Computed values

At the HSE06 on r2SCAN geometries level, an O atom (bonded to 2 In and 2 Ga; to 1 In and 2 Ga without the defect; 3.23 Å from the defect) at an O vacancy (charge 0; the missing O was bonded to 1 In, 1 Ga and 2 Zn; nearest metals In at 1.7 Å, Ga at 1.7 Å, Zn at 2.4 Å, Zn at 2.8 Å and In at 3.6 Å) in amorphous InGaZnO4 (remark: such values missed their lab check; a learned potential made the glass) shows a ¹⁷O quadrupolar coupling constant C_Q of 4.03 MHz.

According to r2SCAN meta-GGA, O at an interstitial site in titanium disilicide in Fddd, no. 70 (in 1 bar H₂O + 1 bar H₂, provided no compound precipitates) (remark: not checked against measurements) has a log₁₀ solubility of O (O/host atomic ratio) at 100 °C of -19.0, a log₁₀ solubility of O (O/host atomic ratio) at 400 °C of -11.4 and a log₁₀ solubility of O (O/host atomic ratio) at 800 °C of -7.7.

At the RPBE//r2SCAN+rVV10 level, the reaction Cu(CH3)* + Cl* + CH4(g) → Cu(CH3)2* + HCl(g) at a top Cu atom (originally bonded to 4 Cl) on CuCl2(001) (1.67 nm² cell) (remark: not checked against measurements; a lower magnetic state may exist; a state may be metastable; an electron also moves, which the equation doesn't show; its electronic state is in doubt) shows a reaction energy of the ligand's uptake of 1.23 eV.

At the transition-state theory on rev-vdW-DF2//r2SCAN+rVV10 level, the reaction O-H* + Hf(OtBu)4 → O-Hf(OtBu)3* + tBuOH (Hf(OtBu)4 = tetrakis(tert-butoxo)hafnium) at a full inhibitor layer of bis(dimethylamino)dimethylsilane (bound by SiMe2(NMe2)2 + H* → SiC4H12N* + C2H7N; 1.7 per nm²) on amorphous HfO₂ surface with an OH density of 6.7 nm⁻² (1.19 nm² supercell, gas pressure 10 Pa) (remark: not checked against measurements; a higher saddle may lie on the way; a surface atom is drawn up, over an unknown barrier; an unconfirmed saddle; crowded by its periodic images; one patch of a glass that a learned potential made; with estimated vibrations) shows a lg(r_net / s⁻¹) per site, competing pathways excluded, T = 150 °C of -13.9, a lg(r_net / s⁻¹) per site, competing pathways excluded, T = 250 °C of -12.6 and a lg(r_net / s⁻¹) per site, competing pathways excluded, T = 350 °C of -11.6.